sodium thallide (110) [Pm-3m], 10.9-Å-thick slab
functional: DFT-PBE
γ$_{surf}$: 0.27 J/m²